Simulation summary

## melt-quenched amorphous InGaZnO₄ (quench rate 270 K/ps), O atom (neighbours Zn at 1.92 Å (which has 4 O), Ga at 1.99 Å (5 O), In at 2.05 Å (4 O), Zn at 2.14 Å (5 O); 1.76 Å from the defect) at an O vacancy (charge +2; the missing O was bonded to 2 In and 2 Zn; nearest metals Zn at 1.6 Å, Zn at 1.9 Å, In at 2.5 Å, In at 2.6 Å and Ga at 3.0 Å)
DFT-r2SCAN results
remark: not checked against measurements; a learned potential made the glass; includes a lasting rearrangement of the glass; without the cell's charged background, about 0.2 eV higher per unit of positive charge; with the core hole its sign may differ
initial-state chemical shift of the O 1s binding energy from its mean in the defect-free film: 0.43 eV
initial-state chemical shift of the O 1s XPS binding energy from the same atom's defect-free value: 0.38 eV

## amorphous indium gallium zinc oxide with an atomic ratio of In:Ga:Zn = 5:1:6, O atom (bonded to 2 In, 1 Ga and 1 Zn; 3.46 Å from the defect) at an O vacancy (charge 0; the missing O was bonded to 3 In; nearest metals In at 1.3 Å, In at 2.2 Å, In at 3.0 Å, Zn at 3.3 Å and In at 3.3 Å)
DFT-r2SCAN results
remark: not checked against measurements; a learned potential made the glass; includes a lasting rearrangement of the glass; with the core hole its sign may differ
initial-state chemical shift of the O 1s binding energy from its mean in the defect-free film: 0.41 eV
initial-state chemical shift of the O 1s XPS binding energy from the same atom's defect-free value: 0.04 eV

## amorphous indium gallium zinc oxide with an atomic ratio of In:Ga:Zn = 1:3:2, O atom (bonded to 2 Ga and 1 Zn; 3.31 Å from the defect) at an O vacancy (charge 0; the missing O was bonded to 2 In and 1 Ga; nearest metals In at 1.6 Å, Ga at 1.9 Å, In at 2.0 Å, Ga at 3.2 Å and Ga at 3.2 Å)
DFT-r2SCAN results
remark: not checked against measurements; a learned potential made the glass; with the core hole its sign may differ
initial-state chemical shift of the O 1s binding energy from its mean in the defect-free film: -0.51 eV
initial-state chemical shift of the O 1s XPS binding energy from the same atom's defect-free value: 0.06 eV

## amorphous indium gallium zinc oxide with an atomic ratio of In:Ga:Zn = 1:1:2, O atom (bonded to 3 In; to 3 In and 1 Zn without the defect; 3.25 Å from the defect) at interstitial H (charge +1; as a hydroxyl; nearest metals Zn at 2.5 Å, Zn at 2.6 Å, In at 2.7 Å, In at 2.8 Å and Ga at 2.9 Å)
DFT-r2SCAN results
remark: not checked against measurements; a learned potential made the glass; includes a lasting rearrangement of the glass; without the cell's charged background, about 0.2 eV higher per unit of positive charge; with the core hole its sign may differ
initial-state chemical shift of the O 1s binding energy from its mean in the defect-free film: 0.22 eV
initial-state chemical shift of the O 1s XPS binding energy from the same atom's defect-free value: -0.03 eV

## amorphous indium gallium zinc oxide with an atomic ratio of In:Ga:Zn = 4:1:1, O atom (bonded to 2 In and 1 Ga; 3.00 Å from the defect) at an O vacancy holding one H (charge +1; as H on metal; the missing O was bonded to 2 In and 1 Ga; nearest metals In at 2.0 Å, In at 2.2 Å, Ga at 2.9 Å, In at 3.3 Å and In at 3.9 Å)
DFT-r2SCAN results
remark: not checked against measurements; a learned potential made the glass; includes a lasting rearrangement of the glass; without the cell's charged background, about 0.2 eV higher per unit of positive charge; with the core hole its sign may differ
initial-state chemical shift of the O 1s binding energy from its mean in the defect-free film: -0.11 eV
initial-state chemical shift of the O 1s XPS binding energy from the same atom's defect-free value: -0.16 eV

## a-GaZnO (Ga:Zn = 1:5), O atom (bonded to 4 Zn; 2.97 Å from the defect) at interstitial H (charge +1; as a hydroxyl; nearest metals Zn at 2.4 Å, Zn at 2.6 Å, Zn at 2.6 Å, Zn at 3.0 Å and Ga at 3.0 Å)
DFT-r2SCAN results
remark: not checked against measurements; a learned potential made the glass; without the cell's charged background, about 0.2 eV higher per unit of positive charge; with the core hole its sign may differ
initial-state chemical shift of the O 1s binding energy from its mean in the defect-free film: 0.41 eV
initial-state chemical shift of the O 1s XPS binding energy from the same atom's defect-free value: 0.24 eV

## a-InGaO (In:Ga = 3:1), O atom (bonded to 3 In and 1 Ga; to 3 In without the defect; 3.38 Å from the defect) at an O vacancy (charge +2; the missing O was bonded to 3 In and 1 Ga; nearest metals Ga at 1.9 Å, In at 2.3 Å, In at 2.5 Å, In at 2.5 Å and In at 3.4 Å)
DFT-r2SCAN results
remark: not checked against measurements; a learned potential made the glass; includes a lasting rearrangement of the glass; without the cell's charged background, about 0.2 eV higher per unit of positive charge; with the core hole its sign may differ
initial-state chemical shift of the O 1s binding energy from its mean in the defect-free film: 0.46 eV
initial-state chemical shift of the O 1s XPS binding energy from the same atom's defect-free value: 0.60 eV

## amorphous indium gallium zinc oxide with an atomic ratio of In:Ga:Zn = 2:1:3, O atom (bonded to 1 In, 2 Ga and 1 Zn; 2.74 Å from the defect) at an O vacancy (charge +2; the missing O was bonded to 2 In and 1 Zn; nearest metals Zn at 2.1 Å, In at 2.2 Å, In at 2.3 Å, In at 3.3 Å and Zn at 3.5 Å)
DFT-r2SCAN results
remark: not checked against measurements; a learned potential made the glass; without the cell's charged background, about 0.2 eV higher per unit of positive charge; with the core hole its sign may differ
initial-state chemical shift of the O 1s binding energy from its mean in the defect-free film: 0.75 eV
initial-state chemical shift of the O 1s XPS binding energy from the same atom's defect-free value: 0.30 eV

## amorphous In-Zn oxide (In:Zn = 1:2), O atom (bonded to 4 Zn; 2.88 Å from the defect) at an O vacancy holding one H (charge -1; as H on metal; the missing O was bonded to 1 In and 3 Zn; nearest metals In at 1.9 Å, Zn at 1.9 Å, Zn at 2.3 Å, Zn at 2.4 Å and Zn at 3.6 Å)
DFT-r2SCAN results
remark: not checked against measurements; a learned potential made the glass; it may ionize in a larger cell; metals trap two of the electrons, and in HSE06 such forms are almost never as stable as charge +1; without the cell's charged background, about 0.2 eV higher per unit of positive charge; with the core hole its sign may differ
initial-state chemical shift of the O 1s binding energy from its mean in the defect-free film: -0.09 eV
initial-state chemical shift of the O 1s XPS binding energy from the same atom's defect-free value: 0.08 eV

## a-GaZnO (Ga:Zn = 5:1), O atom (bonded to 3 Ga; 2.40 Å from the defect) at an O vacancy (charge +2; the missing O was bonded to 3 Ga and 1 Zn; nearest metals Ga at 1.9 Å, Zn at 2.4 Å, Ga at 2.4 Å, Ga at 2.5 Å and Ga at 3.2 Å)
DFT-r2SCAN results
remark: not checked against measurements; a learned potential made the glass; without the cell's charged background, about 0.2 eV higher per unit of positive charge; with the core hole its sign may differ
initial-state chemical shift of the O 1s binding energy from its mean in the defect-free film: 1.37 eV
initial-state chemical shift of the O 1s XPS binding energy from the same atom's defect-free value: 0.65 eV

## amorphous In-Ga oxide (In:Ga = 1:1), O atom (bonded to 1 In and 2 Ga; 3.00 Å from the defect) at an O vacancy holding one H (charge +1; as H on metal; the missing O was bonded to 1 In and 2 Ga; nearest metals Ga at 1.8 Å, Ga at 2.2 Å, In at 2.5 Å, Ga at 2.8 Å and In at 3.6 Å)
DFT-r2SCAN results
remark: not checked against measurements; a learned potential made the glass; without the cell's charged background, about 0.2 eV higher per unit of positive charge; with the core hole its sign may differ
initial-state chemical shift of the O 1s binding energy from its mean in the defect-free film: -0.14 eV
initial-state chemical shift of the O 1s XPS binding energy from the same atom's defect-free value: -0.12 eV